Calculated properties

r2SCAN+rVV10 run on PuSn2I6 [C2/m] finished: E_form = -0.80 eV per atom